Calculated properties

Compound  Space group  Theory  Mixing energy relative to InGaZnO4 and AlGaZnO4 in the Imma structure [meV/atom]
monoclinic ordered Al0.5In0.5GaZnO4  C2/m  PBE  16.74